First-principles data

When the (11-20) surface of SrZnO2 (R-3m) (5.7 Å film) is calculated with GGA-PBEsol, the electron affinity (EA) is 2.2 eV.
We ran optB86b-vdW on a slab cut parallel to the (100) plane of strontium peroxide (SrO₂) (approximately 10 Å thick) and found that its electron affinity (EA) is 2.0 eV.
When a (112̄0)-oriented trigonal KRuTeO₆ surface (No. 149) (film thickness 7.8 Å) is calculated with r²SCAN (remark: not the ground state), the electron affinity (EA) is 6.0 eV.
We ran LDA on a 2D sheet of rhombohedral cadmium chloride (CdCl₂) (No. 166) (5 monolayers) and found that its electron affinity (EA) is 4.3 eV.
We ran rVV10 on a sheet of Ag2HfCl6 (P-31m) (1 layer) and found that its electron affinity (EA) is 4.5 eV.
When the (11-20) surface of BeZnTe2 (P3m1) (4.1 Å film) is calculated with HLE17, the electron affinity (EA) is 3.6 eV.
When a 2D sheet of ScBiSb₂Se₆ is calculated with HSEsol (remark: doubtful), the electron affinity (EA) is 4.5 eV.
When a 2D sheet of Hf₂TiS₅Se is calculated with HSEsol, the electron affinity (EA) is 5.2 eV.